r²SCAN+D3(BJ) predicts that In3GaSe3S (Cm, No. 8) has an E_form of -0.7 eV/atom. PET-OMat-S (machine-learned potential) gives ZrMoSi (I4/mmm, No. 139) a G_VRH of 70.34 GPa, an E_Hill of 185.7 GPa, a relative total energy (Pnma phase taken as zero) of 67.07 meV per atom and a Poisson's ratio (Hill) of 0.320.